Calculated properties

ordered HfGe₀.₅Si₀.₅O₄ (Cmm2, #35) / LDA (remark: doubtful: it includes the strain energy of another functional's geometry) / formation energy -3.1 eV/atom
Sn₂VTe₃S₂Se (P3m1, #156) / PBE+D3(BJ) / density of states at the Fermi level 0.643 states/eV per atom / spin polarisation near the Fermi level 45.96 % / largest spin moment on one atom 1.440 μB
ordered Hf₀.₅Ti₀.₅Si (P2₁/m, #11), -1.6% (001) biaxial strain / CHGNet 0.3.0 (machine-learned potential) / volume 16 Å³/atom
B₂NAs (P6̄m2, #187) / GFN1-xTB (tight binding) (remark: doubtful: it relaxed to a cell whose proportions differ from the given one's by over 8%) / volume 12 Å³/atom